reaction MoCl4(g) + 2/3 Al(CH3)3(g) → Mo(s) + 2/3 AlCl3(g) + 2 CH3Cl(g) / r²SCAN+rVV10//rev-vdW-DF2 (remark: this method missed its lab check, putting depositions too far uphill) / reaction energy (electronic): -0.82 eV / reaction Gibbs energy at 200 °C with all gaseous species at partial pressures of 1 bar: -1.12 eV / reaction Gibbs energy at 300 °C with all gaseous species at partial pressures of 1 bar: -1.19 eV / reaction Gibbs energy at 400 °C with all gaseous species at partial pressures of 1 bar: -1.25 eV
W(CH3NCH2) on Si-terminated tetragonal WSi2(112) / RPBE//rev-vdW-DF2 (remark: the same calculation in rev-vdW-DF2 missed its lab check) / formation energy ΔEf with respect to solid tungsten and gaseous CH4, NH3 and H2: 2.52 eV
gaseous (CF3)2CHOH, name: hexafluoroisopropanol / binary-encounter-Bethe (BEB) theory on Hartree-Fock orbitals with an ωB97M-V threshold / maximum total EI cross section: 11.3 Å²
hydroxylated m-HfO2(-111) slab with 2.3 singly coordinated and 2.3 bridge-bonded OH groups per nm² of surface, surface Hf atom (bonded to 6 O, and to N of the adsorbate; 1.8 Å below the adsorbate-free surface's top heavy atom) beside intact adsorbed NMe3, θ = 0.76 nm⁻² / HSE06 ΔSCF on r²SCAN+rVV10 geometries (remark: its lab check passed, but had no case like this; its calibration, in a metal, may not carry over; less sure for a transition metal in a compound) / Hf 4f7/2 BE (vs. E_vac of the adsorbate-free surface, one-point calibration to experiment): 21.18 eV